Formula; Space group; Case; Method; Remark; B 1s ΔBE (initial state, defective minus perfect crystal, 3-atom average at 2.5 Å from the defect center) [eV]; B 1s ΔBE (initial state, defective minus perfect crystal, 2-atom average at 3.6 Å from the defect center) [eV]; Initial-state B 1s core-level binding-energy shift relative to the perfect crystal (single atom 4.2 Å from the defect center, lower value of the 2 inequivalent sites at that distance) [eV]; Mean B 1s BE shift vs. defect-free bulk in the initial-state approximation (2 atoms 4.2 Å from the defect centre, higher-valued of 2 groups at this distance) [eV]
cubic BAs; F-43m; Si on As's site next to a vacancy of B, charge -2; DFT-r2SCAN; "such values missed their lab check, which had only other elements; one k-point can split like atoms by about 0.3 eV"; -1.19; -1.00; -0.75; -0.66